Simulation summary

Ca4S3Se [P4/mmm], at 1 GPa by HISS -> calculated lowest direct bandgap 3.667 eV
Cl [Fmmm], at 2 GPa by r2SCAN+D3(BJ) -> minimum optical phonon frequency ω$_{min}$ at the Γ point (imaginary modes negative) -58.20 cm⁻¹